First-principles data

Within transition-state theory on HSE06-D3(BJ)//r²SCAN+rVV10, the reaction C4H10O3P* + H* → BuPO3H2 at a full inhibitor layer of butylphosphonic acid (bound by BuPO3H2 + OH* → PC4H10O3* + H2O; 3.3 per nm²) on amorphous HfO2 with 6.7 OH per nm² (1.19 nm² cell) (remark: r2SCAN+rVV10 missed its lab check on layers' densities and losses; an unconfirmed saddle; one patch of a glass that a learned potential made; other bonds change too; with estimated vibrations) is found to have an Arrhenius activation energy Ea,f of the forward step, T = 250 °C of 0.77 eV and a lg(k_forward/s⁻¹) at 250 °C of 6.4.

The reaction C4H9S* → C4H8 + SH* at a full inhibitor layer of butanethiol (bound by BuSH → C4H9S* + H*; 0.7 per nm²) on a-SiO₂ in the dried state (surface concentration of free OH: 1.4/nm²) with Si sites that are strained and exposed (supercell area of 1.45 nm²) was studied in transition-state theory on optB88-vdW//r²SCAN+rVV10 (remark: r2SCAN+rVV10 missed its lab check on layers' densities and losses; one patch of a glass that a learned potential made; the slab has a lower form), where its Arrhenius activation energy Ea,f of the forward step, T = 250 °C equals 2.20 eV, its lg(k_forward/s⁻¹) at 250 °C equals -6.8, its common logarithm of the rate coefficient for the reverse process (per second) at 250 °C equals -2.3 and its log10 of the desorption rate constant of the gaseous product in s⁻¹ at 250 °C equals 11.6.

Within transition-state theory on r²SCAN+rVV10, the reaction C5H15N2OSi* + H* → C5H16N2OSi at a full inhibitor layer of tris(dimethylamino)(methyl)silane (bound by SiMe(NMe2)3 + H* → SiC5H15N2* + C2H7N; 1.8 per nm²) on amorphous Al₂O₃ with 7.2 OH/nm² (supercell area of 1.11 nm²) (remark: this method missed its lab check on layers' densities and losses; one patch of a glass that a learned potential made; the slab has a lower form) is found to have an Arrhenius activation energy Ea,f of the forward step, T = 250 °C of 0.68 eV, a log10 of the forward-reaction A-factor (in 1/s) at 250 °C of 14.0, a lg(k_forward/s⁻¹) at 250 °C of 7.4, a common logarithm of the rate coefficient for the reverse process (per second) at 250 °C of 12.8, an Ea,des of the gaseous product at 250 °C (Arrhenius) of 1.13 eV and a log10 of the frequency factor for desorption of the gaseous product in s⁻¹ at 250 °C of 18.8.

Within transition-state theory on rev-vdW-DF2//r²SCAN+rVV10, the reaction C3H7Si* → C3H7* + Si* at a full inhibitor layer of trichloro(propyl)silane (bound by Si(nPr)Cl3 → SiC3H7* + 3 Cl*; 1.3 per nm²) on clean (110) surface of tungsten (supercell area of 1.48 nm²) (remark: r2SCAN+rVV10 missed its lab check on layers' densities and losses) is found to have an Arrhenius activation energy Ea,f of the forward step, T = 250 °C of 1.41 eV, a lg(k_forward/s⁻¹) at 250 °C of -0.3 and a log10 of the site-normalised forward rate (s⁻¹) at 250 °C, reverse step neglected of -0.3.

Within transition-state theory on HSE06-D3(BJ)//r²SCAN+rVV10, the reaction C4H12NOSi* + H* → C4H13NOSi at a full inhibitor layer of bis(dimethylamino)dimethylsilane (bound by SiMe2(NMe2)2 + H* → SiC4H12N* + C2H7N; 2.0 per nm²) on β-Si₃N₄(0001) with surface group densities of 6.0 nm⁻² (OH) and 6.0 nm⁻² (NH) (supercell area of 1.50 nm²) (remark: r2SCAN+rVV10 missed its lab check on layers' densities and losses; the products lie above the transition state; the slab has a lower form) is found to have an Arrhenius activation energy Ea,f of the forward step, T = 250 °C of 2.67 eV and a lg(k_forward/s⁻¹) at 250 °C of -14.5.